Calculated properties

| compound | case | theory | remark | result |
|---|---|---|---|---|
| gas-phase reaction IrCp(cod) → IrCp + cod | cod: 1,5-cyclooctadiene | a collision-limit estimate on ωB97M(2)//PBE0-D3(BJ) | not checked against measurements | log10 of an upper bound on the high-pressure rate constant in s⁻¹ (200 °C) -38.3; log10 of an upper bound on the high-pressure rate constant in s⁻¹ (300 °C) -28.0; log10 of an upper bound on the high-pressure rate constant in s⁻¹ (400 °C) -20.8 |
| In-Zn-O in the amorphous phase (In:Zn at. ratio 1:1) | In atom (neighbours O at 2.08, 2.18, 2.22 and 2.24 Å; H at 1.80 Å; nearest metal Zn at 3.00 Å; 1.8 Å from the defect) at an O vacancy holding two H (charge 0; as two H on metals; the missing O was bonded to 2 In and 1 Zn; nearest metals Zn at 1.9 Å, In at 2.0 Å, In at 2.1 Å, In at 3.1 Å and In at 3.4 Å) | r2SCAN meta-GGA | such values missed their lab check, which had only other elements; a learned potential made the glass; includes a lasting rearrangement of the glass | quadrupole coupling C_Q of ¹¹⁵In -227 MHz; field-gradient asymmetry η 0.17 |
| Ru atom inserted into amorphous Hf41Si11N48 | optimized from starting points in the largest free-volume pockets, avg. over sites | r2SCAN meta-GGA | a learned potential made the glass | Bader charge of Ru (at rest) -0.99 e; Bader volume of Ru (at rest) 21.5 Å³; magnetic moment of Ru (at rest) 0.0 μB; distance from Ru to its nearest atom (at rest) 2.18 Å |
| N on O's site in amorphous In-Ga-Zn oxide (In:Ga:Zn = 5:1:3) | at an O site originally bonded to Ga at 1.85 Å, Zn at 1.94 Å, Zn at 1.95 Å | r2SCAN meta-GGA | a learned potential made the glass; not checked against measurements, and a related check on crystals missed; one site in one model | transition level above valence band (+1/-1) 0.59 eV |
| reaction RuO2Br(g) + e⁻ → RuOBr⁺(g) + O(g) + 2e⁻ | - | r2SCAN-D4//ωB97X-D3(BJ) | not checked against measurements; a ground state's spin is unsure | thermochemical threshold energy at 0 K 14.58 eV |
| Fe substitutional at the Se site of freestanding single-layer 2H-MoSe2 | - | dielectric-dependent range-separated hybrid r2SCAN | such values missed their lab check | transition level above valence band (+1/0) 0.91 eV; transition level below conduction band (+1/0) 1.52 eV; transition level relative to the vacuum level (+1/0) -5.07 eV; transition level above valence band (0/-1) 1.79 eV; transition level below conduction band (0/-1) 0.64 eV; transition level relative to the vacuum level (0/-1) -4.19 eV |
| gaseous ScCl2(OEt) | name: dichloro(ethoxo)scandium | binary-encounter-Bethe (BEB) theory on Hartree-Fock orbitals with an ωB97M-V threshold | not checked against measurements; Hartree-Fock's electronic state may differ from DFT's | electron-impact ionization rate coefficient (Maxwellian electrons, kT = 2 eV) 2.4e-16 m³/s; electron-impact ionization rate coefficient (Maxwellian electrons, kT = 3 eV) 2.5e-15 m³/s; electron-impact ionization rate coefficient (Maxwellian electrons, kT = 5 eV) 1.9e-14 m³/s; electron-impact ionization rate coefficient (Maxwellian electrons, kT = 10 eV) 1e-13 m³/s |
| amorphous InGaZnO_x (In/Ga/Zn molar ratio 2/2/1) | In atom (neighbours O at 2.10, 2.14, 2.15 and 2.18 Å; H at 1.98 Å; nearest metal Ga at 3.21 Å; 1.98 Å from the defect) at interstitial H (charge -1; as H on metal; nearest metals In at 2.0 Å, Ga at 2.1 Å, In at 2.2 Å, Ga at 2.6 Å and Ga at 3.0 Å) | r2SCAN meta-GGA | not checked against measurements; a learned potential made the glass; usually not the lowest form at this charge; without the cell's charged background, about 0.2 eV higher per unit of positive charge; with the core hole its sign may differ | initial-state In 1s binding-energy shift (relative to its element's mean in the defect-free film) 0.00 eV; initial-state In 1s binding-energy shift (relative to the same atom without the defect) -0.29 eV |